Formula & Case & Theory & Remark & Work function [eV] \\
\hline
HfMoSe2Te2 & sheet & GGA-PBE & doubtful & 5.0 \\
SnHgSe$_2$ (tin mercury selenide) & nanosheet & GGA-PBEsol & doubtful & 4.7 \\
BiFeSbTe$_4$ & nanosheet & MS2 & doubtful & 4.6 \\
HfSnSe4 & sheet & r²SCAN & - & 6.2 \\
HfTiSe2Te2 & sheet, on the lattice of HfZrSe2Te2 & r²SCAN & doubtful & 5.0 \\
PbSnSe$_3$ (lead tin selenide) & nanosheet, uniaxial strain of +2.4% in the sheet plane, transverse to the shortest primitive vector, no Poisson relaxation & rev-vdW-DF2 & doubtful & 5.9 \\
HfTiTe$_4$ (hafnium titanium telluride) & nanosheet & HSE & doubtful: this k-mesh is coarse for a metal & 4.7 \\
Cr$_3$S$_4$ (chromium sulfide) & nanosheet, with the lattice vectors of Cr$_3$Se$_4$ & RPBE & - & 5.4 \\
TiSnTe$_4$ (titanium tin telluride) & nanosheet & GGA-PBE & - & 5.2 \\
WReS4 & sheet, +2% uniaxial strain along a shortest lattice vector, other dimensions held & r²SCAN & - & 4.2 \\
YCl & sheet & GGA-PBEsol & - & 4.7 \\
NbWS4 & sheet, +2% biaxial strain in its plane & LDA & - & 6.2 \\